DFT results

[SCAN] In2Al4N5Sb (space group #156): density of electronic states g(E) within roughly 0.4 eV on either side of the Fermi level = 0.108 states/eV per atom